r2SCAN predicts that HfW2TiO8 (space group Imm2, #44) (using the HfZr2TiO8 cell parameters) has a near-Fermi-level density of states (DOS, window half-width ≈ 0.4 eV) of 0.346 states/eV per atom and a degree of spin polarisation around E_F of 4.51 %. r2SCAN-L gives Ta5W (space group P-1) a near-Fermi-level density of states (DOS, window half-width ≈ 0.4 eV) of 1.116 states/eV per atom. r2SCAN predicts that TiTa2C2 (space group Immm) has a near-Fermi-level density of states (DOS, window half-width ≈ 0.4 eV) of 0.442 states/eV per atom. MS-PBEl predicts that Zr3CuAu2Ga3Sn3 (space group P-1, #2) (-3% biaxial strain parallel to (010), zero out-of-plane strain) has a near-Fermi-level density of states (DOS, window half-width ≈ 0.4 eV) of 0.379 states/eV per atom. GAM predicts that Sn4Ge7Si (space group P3m1, #156) has a near-Fermi-level density of states (DOS, window half-width ≈ 0.4 eV) of 0.145 states/eV per atom. HSE06 gives PtTe5 (space group P-1, #2) a near-Fermi-level density of states (DOS, window half-width ≈ 0.4 eV) of 0.178 states/eV per atom. r2SCAN predicts that Mg2Y6Ga3Si (space group I4mm) has a near-Fermi-level density of states (DOS, window half-width ≈ 0.4 eV) of 0.604 states/eV per atom, a highest Γ-point phonon frequency of the simulation cell of 238.9 cm^-1 and a mixing enthalpy with respect to P4/mmm MgY3Ga2 and P4/mmm MgY3Si2 of 0.283 meV atom⁻¹. rev-vdW-DF2 gives YPbGe (space group Pm, #6) (remark: doubtful) a near-Fermi-level density of states (DOS, window half-width ≈ 0.4 eV) of 0.509 states/eV per atom. HSE06 gives ScIrCoAl (space group I-4m2, #119) a near-Fermi-level density of states (DOS, window half-width ≈ 0.4 eV) of 0.124 states/eV per atom. HSE06 predicts that AlGaPN (space group I-4m2, #119) has a near-Fermi-level density of states (DOS, window half-width ≈ 0.4 eV) of 0.220 states/eV per atom and a highest Γ-point phonon frequency of the simulation cell of 490.9 cm^-1. r2SCAN predicts that beryllium (space group P6_3/mmc, #194) has a near-Fermi-level density of states (DOS, window half-width ≈ 0.4 eV) of 0.060 states/eV per atom. r2SCAN gives W8Al3C (space group P422, #89) a near-Fermi-level density of states (DOS, window half-width ≈ 0.4 eV) of 0.567 states/eV per atom. HISS predicts that V6Mo3Mn2Cr (space group Cmmm) has a near-Fermi-level density of states (DOS, window half-width ≈ 0.4 eV) of 0.526 states/eV per atom and a mixing enthalpy with respect to P4/mmm V2MoCr and P4/mmm V2MoMn of -4.202 meV atom⁻¹. LAK predicts that Sc6SiGe2Se3 (space group C2/m, #12) has a near-Fermi-level density of states (DOS, window half-width ≈ 0.4 eV) of 0.202 states/eV per atom. SOGGA11 gives FePb (space group Cmmm, #65) a near-Fermi-level density of states (DOS, window half-width ≈ 0.4 eV) of 0.914 states/eV per atom, a degree of spin polarisation around E_F of -32.99 % and a highest spin magnetic moment among all atomic sites of 2.308 μB. PBEsol predicts that Hf2Al (space group Amm2, #38) has a near-Fermi-level density of states (DOS, window half-width ≈ 0.4 eV) of 0.708 states/eV per atom and a highest Γ-point phonon frequency of the simulation cell of 328.4 cm^-1. HSE06 gives Ta3HfV2C6 (space group P4mm) a near-Fermi-level density of states (DOS, window half-width ≈ 0.4 eV) of 0.345 states/eV per atom. HSE06 gives Pt3Au6ZnHg2 (space group Cmm2, #35) ((100) plane strained biaxially by -2%) a near-Fermi-level density of states (DOS, window half-width ≈ 0.4 eV) of 0.244 states/eV per atom and a mean biaxial stress (tension positive) of -2.222 GPa. rev-vdW-DF2 gives 1T-PtSe2 (space group P-3m1) a near-Fermi-level density of states (DOS, window half-width ≈ 0.4 eV) of 0.233 states/eV per atom. rev-vdW-DF2 predicts that Hf3WSe5Te3 (space group P3m1) has a near-Fermi-level density of states (DOS, window half-width ≈ 0.4 eV) of 0.311 states/eV per atom. r2SCAN predicts that Au2MnGeSe4 (space group I-42m, #121) has a near-Fermi-level density of states (DOS, window half-width ≈ 0.4 eV) of 0.128 states/eV per atom, a degree of spin polarisation around E_F of 33.41 %, a highest Γ-point phonon frequency of the simulation cell of 246.3 cm^-1 and a highest spin magnetic moment among all atomic sites of 4.430 μB. N12 predicts that Sc3Co2Zn (space group P4/mmm) has a near-Fermi-level density of states (DOS, window half-width ≈ 0.4 eV) of 0.652 states/eV per atom, a degree of spin polarisation around E_F of 3.91 % and a highest spin magnetic moment among all atomic sites of 0.230 μB. r2SCAN predicts that NbPd2 (space group Fmmm, #69) has a near-Fermi-level density of states (DOS, window half-width ≈ 0.4 eV) of 0.606 states/eV per atom. r2SCAN predicts that ZrCuSn (space group P-6m2, #187) has a near-Fermi-level density of states (DOS, window half-width ≈ 0.4 eV) of 0.408 states/eV per atom, an intraband plasma frequency ω_p (isotropic average) of 1.760 eV, an in-plane Drude plasma frequency of 1.649 eV, an intraband plasma energy for polarisation parallel to the c axis of 1.963 eV, an orientationally averaged ρλ figure of merit of 39.70 10⁻¹⁶ Ω m² and a bulk resistivity × MFP, basal plane of 44.01 10⁻¹⁶ Ω m².